Simulation summary

Formula, Symmetry, Case, Theory, Remark, Result
Σ5 [001](210) symmetric tilt grain boundary in fcc Al, -, -, RPBE, not checked against measurements, work of separation (W_sep) 1.36 J m-2
isolated N⁰–Rh⁰ atom pair, -, "lowest state found, referenced to the free atoms", scalar-relativistic MP2, not checked against measurements, pair potential V(r) at r = 1 Å 28.30 eV; pair potential V(r) at r = 1.1 Å 13.04 eV; pair potential V(r) at r = 1.2 Å 4.068 eV
amorphous In-Ga-Zn oxide (In:Ga:Zn = 1:1:4), -, "O atom (bonded to 1 Ga and 2 Zn; 2.87 Å from the defect) at interstitial H (charge -1; as H on metal; nearest metals Ga at 1.5 Å, Ga at 2.3 Å, Zn at 2.5 Å, Zn at 3.0 Å and Ga at 3.1 Å)", LAK on r2SCAN geometries, such values missed their lab check; a learned potential made the glass; usually not the lowest form at this charge, ¹⁷O QCC (C_Q) 3.44 MHz
H2O adsorbed on bare β-Si3N4(0001), -, "coverage 0.67 per nm², reacted: split into OH (on Si) and H (on N), 1 O-H bond opened", HSE06-D3//r2SCAN+rVV10, "not checked against measurements; the surface is metastable, as it has a lower form; other products may be lower", adsorption energy of the reacted state relative to the gas-phase molecule (negative if exothermic) -4.11 eV
amorphous In-Ga oxide (In:Ga = 3:1), -, "Ga atom (bonded to 4 O; 3.33 Å from the defect) at an O vacancy (charge 0; the missing O was bonded to 2 In and 2 Ga; nearest metals Ga at 1.8 Å, In at 1.9 Å, Ga at 2.2 Å, In at 2.7 Å and Ga at 3.3 Å)", r2SCAN, not checked against measurements; a learned potential made the glass; it may ionize in a larger cell; with the core hole its sign may differ, "initial-state Ga 1s core-level binding energy shift relative to the Ga average in the defect-free film -0.06 eV; ΔEB(Ga 1s, initial state) with respect to the same site in the defect-free cell -0.05 eV"
gaseous TaClBr4⁻, -, "doublet, anion of: tetrabromochlorotantalum", ωB97X-D3(BJ), -, maximum Br-Ta-Cl angle 122 °
pristine RuAl (110) facet, -, "C atom (in C4H9S; bonded to 2 H, C and S) of reacted BuSH (split into C4H9S (on Ru) and H (on Ru)), 1.00 nm⁻² coverage", r2SCAN ΔSCF on r2SCAN+rVV10 geometries, not checked against measurements; other products may be lower, "core-level C 1s binding-energy shift (relative to C bonded to 2 H, C and S in gaseous BuSH, after adding the adsorbate-free surface's work function) -2.05 eV; initial-state part of the C 1s shift (relative to C bonded to 2 H, C and S in gaseous BuSH, after adding the adsorbate-free surface's work function) 0.76 eV; final-state (screening) part of the C 1s shift (relative to C bonded to 2 H, C and S in gaseous BuSH, after adding the adsorbate-free surface's work function) -2.81 eV"
isolated In⁰–Te⁰ atom pair, -, "lowest state found, referenced to the free atoms", scalar-relativistic r2SCAN, not checked against measurements, pair potential V(r) at r = 2.4 Å -2.490 eV
Al(C2H5)2Cl adsorbed on the Al/Ni termination of NiAl(110), -, -, r2SCAN+rVV10//rev-vdW-DF2, the same calculation in rev-vdW-DF2 missed its lab check on binding energies, adsorption free energy in the harmonic approximation at 200 °C and 10 Pa -0.12 eV; adsorption free energy in the harmonic approximation at 300 °C and 10 Pa 0.15 eV; adsorption free energy in the harmonic approximation at 400 °C and 10 Pa 0.42 eV
o-hafnia, Pca21, Ag_i, HSE06, -, nearest-neighbor Ag-O distance (charge state +3) 1.92 Å; nearest-neighbor Ag-O distance (charge state +2) 1.99 Å; nearest-neighbor Ag-O distance (charge state +1) 2.09 Å; nearest-neighbor Ag-O distance (charge state -1) 2.27 Å
V_O with 2 N substituted for 2 adjacent O near the amorphous SiO2/amorphous InGaZnO4 interface (model 2), -, "in the amorphous InGaZnO4, 0.5 Å away from interface 2", HISS, one site in one model; one charge is only metastable; the defect moves or rebonds away from this site; includes a wider rearrangement of the stack; the same calculation in HSE06 missed its lab check, (0/-1) charge transition level above the a-InGaZnO4 VBM 5.50 eV
one Y atom on freestanding graphene with a single C vacancy surrounded by 3 substitutional N atoms in place of its rim atoms, -, -, r2SCAN+rVV10, "not checked against measurements; the highest hop lies on one face, not in the crossing; leaving the opening costs more", through-plane migration barrier across the sheet from the landing site 3.24 eV
Al(CH3CH(CH2)CH3)2(acac)(ads) on CoAl(110) (Al/Co termination), -, acac: acetylacetonate, optB88-vdW//rev-vdW-DF2, the same calculation in rev-vdW-DF2 missed its lab check on binding energies, adsorption free energy in the harmonic approximation at 200 °C and 10 Pa -0.40 eV; adsorption free energy in the harmonic approximation at 300 °C and 10 Pa -0.04 eV; adsorption free energy in the harmonic approximation at 400 °C and 10 Pa 0.33 eV
the gas-phase reaction SiH3(NMe2) + HF → SiH2F(NMe2) + H2, -, -, transition-state theory on ωB97M-V//PBE0-D3(BJ), not checked against measurements; the barrier from the reactants' complex may be much higher, "lg(k′/s⁻¹) at 200 °C and 100 Pa coreactant partial pressure, pseudo-first-order -8.6; lg(k′/s⁻¹) at 300 °C and 100 Pa coreactant partial pressure, pseudo-first-order -6.7; lg(k′/s⁻¹) at 400 °C and 100 Pa coreactant partial pressure, pseudo-first-order -5.3"
OH-terminated amorphous Ta2O5 (4.7 OH nm⁻²), -, "reaction O-H* + Hf(MeCp)2Me(OMe) → O-Hf(MeCp)2(OMe)* + CH4 (Hf(MeCp)2Me(OMe) = methoxo(methyl)bis(methylcyclopentadienyl)hafnium), cell footprint 1.27 nm², gas pressure set to 10 Pa", transition-state theory on HSE06-D3(BJ)//r2SCAN+rVV10, r2SCAN+rVV10 missed its lab check on sticking probabilities; one patch of a glass that a learned potential made; the adsorbed molecule has a nearly broken bond; the slab has a lower form, "log10 of the net rate per site in s⁻¹ at 150 °C, ignoring competing reactions 4.1; log10 of the net rate per site in s⁻¹ at 250 °C, ignoring competing reactions 4.1; log10 of the net rate per site in s⁻¹ at 350 °C, ignoring competing reactions 4.0; log10 of the net rate per site in s⁻¹ at 450 °C, ignoring competing reactions 3.8"
the CsCl-type RuAl(110) / about 10 Å of melt-quenched Ti2ON / CsCl-type RuAl(110) junction, -, "the lowest in energy of 3 small samples, listed from the bottom up, close-packed rows parallel", r2SCAN, a learned potential made the glass; the film is partly ordered, net Bader charge per unit area of the lower RuAl -3.1 e/nm²; net Bader charge per unit area of the Ti2ON 8.9 e/nm²; net charge per unit area of the upper RuAl from Bader analysis -5.8 e/nm²
oxygen interstitial in a-In2O3, -, "charge -1, with O bonded to In at 2.11 Å, In at 2.21 Å, In at 2.39 Å, In at 2.49 Å", r2SCAN, a learned potential made the glass, Bader charge q_Bader of that O -1.06 e
Pca2_1 ZrO2:Ce (6.25% of cation sites) with the dopants placed in successive adjacent cation planes perpendicular to the polar phase's c axis, -, "tetragonal-phase-mediated homogeneous ferroelectric switching, Zr30Ce2O64 supercell, zero external stress", PBEsol, the same calculation in r2SCAN+rVV10 missed its lab check; real films switch at far lower fields, "homogeneous-switching coercive field from the path's steepest slope, forward 7.9 MV/cm; intrinsic coercive field from the maximum slope of the switching path, backward 8.0 MV/cm"
a-InGaZnO (In:Ga:Zn = 5:1:6), -, "Zn atom (neighbours O at 1.87, 2.01, 2.03 and 2.12 Å; nearest metal Zn at 2.83 Å; 2.14 Å from the defect) at an O vacancy (charge +2; the missing O was bonded to 2 In and 1 Zn; nearest metals Zn at 2.1 Å, In at 2.4 Å, In at 2.4 Å, Zn at 3.0 Å and In at 3.3 Å)", LAK ΔSCF on r2SCAN geometries, "not checked against measurements; a learned potential made the glass; includes a lasting rearrangement of the glass; without the cell's charged background, about 0.2 eV higher per unit of positive charge", zinc 2p core-level binding energy minus its mean value in the film without defects 0.29 eV
reaction NiCp(NO)* → Ni(cyclo[CCHCHCHCH])(NO)* + H* on Ni-terminated δ-Ni2Si(100) (axes b < a < c), -, -, RPBE//rev-vdW-DF2, this method puts whole depositions too far uphill, reaction energy with each species adsorbed separately 0.86 eV
"InGaZnO4 (amorphous, low density, 5.53 g/cm³)", -, "In atom (bonded to 6 O; 2.72 Å from the defect) at interstitial H (charge +1; as a hydroxyl; nearest metals In at 2.7 Å, In at 2.7 Å, Ga at 2.9 Å, In at 3.6 Å and Ga at 4.0 Å)", r2SCAN, "not checked against measurements; a learned potential made the glass; without the cell's charged background, about 0.2 eV higher per unit of positive charge; with the core hole its sign may differ", "initial-state In 1s core-level binding energy shift relative to the In average in the defect-free film 0.51 eV; ΔEB(In 1s, initial state) with respect to the same site in the defect-free cell 0.04 eV"
the gas-phase reaction Si(OCH3)3(CH2CH2CH3) + cyclo[OSiH2OSiH2OSiH2] → Si(OCH3)2(CH2CH2CH3)(OSiH2OSiH2OSiH2OCH3), -, second reactant: a molecular model of a siloxane ring of three Si; surface modeled: silica, transition-state theory with Eckart tunneling on PBE0-D3(BJ)//ωB97X-D3(BJ), not checked against measurements; a lower saddle may exist, log10 k_HPL at 100 °C (k in cm³/molecule/s) -22.5; log10 k_HPL at 200 °C (k in cm³/molecule/s) -21.3; log10 k_HPL at 300 °C (k in cm³/molecule/s) -20.5; log10 k_HPL at 400 °C (k in cm³/molecule/s) -19.9
reaction Ir(EtCp)(cod)(g) + 39/2 H2(g) → Ir(s) + 15 CH4(g), -, "cod: 1,5-cyclooctadiene", RPBE//rev-vdW-DF2, "this method missed its lab check, putting depositions too far uphill", "ΔEel for the reaction -17.68 eV; ΔrG at 200 °C, pi = 1 bar for every gas -12.97 eV; ΔrG at 300 °C, pi = 1 bar for every gas -12.56 eV; ΔrG at 400 °C, pi = 1 bar for every gas -12.08 eV"
interstitial O2 in amorphous In-Ga-O (In:Ga = 1:2), -, "located by a void, where at net charge 0 it sits as triplet molecular O2, one end forming a 2.26 Å Ga–O bond and the other O free of metal bonds", HSE06, "a learned potential made the glass; not checked against measurements, and a related check on crystals missed; one site in one model", effective correlation energy U 0.83 eV